First-principles data

| compound | symmetry | system | functional | remark | result |
|---|---|---|---|---|---|
| rhombohedral NiCu₄ | R3̄m | - | r2SCAN | - | ΔHf 0.01 eV per atom |
| rhombohedral In₃ScO₆ | R3̄ | R3̄ configuration, 50% heteroatomic pairs | PBE | doubtful: it includes the strain energy of another functional's geometry | energy per atom referenced to the R3 atomic arrangement 1.620 meV per atom |
| tetragonal CuPdSn | I4/mmm | - | PBEsol | - | electronic DOS in a window of about ±0.2 eV centered on the Fermi energy 0.357 states/eV per atom |
| monoclinic IrPtSi₂ | P2₁/m | - | RPBE | - | electronic DOS in a window of about ±0.2 eV centered on the Fermi energy 0.133 states/eV per atom |
| CsRbSr2Cl6 | Amm2 | +1% biaxial strain in the (001) plane | PBE | - | cell volume per atom 34.6 Å3/atom |
| tetragonal Mg₄As₂Se | P4/mmm | - | LDA | - | lowest q = 0 optical phonon frequency ν_opt (minus sign if imaginary) 19.21 cm^-1 |
| MgLuIn3Al3 | P-4m2 | - | PET-OMat-S (machine-learned potential) | - | ΔHf -0.11 eV per atom |
| hexagonal La₈Te | P6̄2m | - | PBEsol | - | electronic DOS in a window of about ±0.2 eV centered on the Fermi energy 1.491 states/eV per atom |
| tetragonal CsRbBa₂Cl₆ | P4/mmm | - | PBE | doubtful | hole eff. mass (directional harmonic avg.) 3.186 m_0 |
| Cd4SnS3Te2 | I4mm | - | r2SCAN+SOC | doubtful: it includes the strain energy of another functional's geometry | ΔHf -0.49 eV per atom |
| monoclinic Ga₃AlSbAs₃ | Cm | - | PET-OMAD-S (machine-learned potential) | - | θD from the mean sound velocity 302.2 K |
| monoclinic NaCoZr₂Cl₁₁ | C2/m | - | SCAN | - | net magnetic moment μ 0.20 μB/atom |